Simulation summary

Sr2In4O7N (space group Pma2), middle pair by PBEsol (remark: doubtful: a label or description may not fit the structure that was computed) → pair association energy (negative favors association) -0.024 eV
In6ZnP5As2 (space group C2, #5), intermediate defect pair by HSE06 (remark: doubtful: it includes the strain energy of another functional's geometry) → pair association energy (negative favors association) 0.016 eV
Pt5Se7STe2 (space group P-1, #2), distant pair by PET-MAD-S 1.6 (machine-learned potential) (remark: doubtful: it includes the strain energy of another functional's geometry) → pair association energy (negative favors association) -0.002 eV
Zn2Cu4Si2TeSe7 (space group P1, #1), distant pair by r²SCANh (remark: doubtful: it includes the strain energy of another functional's geometry) → pair association energy (negative favors association) -0.035 eV
Zn8CS7 (space group P3m1, #156), intermediate defect pair by r2SCAN (remark: doubtful) → pair association energy (negative favors association) 0.166 eV
Zn2Al10Ga3P6As9 (space group P1, #1), near configuration by r2SCAN (remark: doubtful) → pair association energy (negative favors association) -0.003 eV
Ge2Si13As (space group P1, #1), intermediate defect pair by LDA (remark: doubtful: it includes the strain energy of another functional's geometry) → pair association energy (negative favors association) -0.010 eV
Mo13Ti13Si2C24 (space group P1, #1), distant pair by r2SCAN (remark: doubtful: the reference from which the result counts may be unsound) → pair association energy (negative favors association) -1.487 eV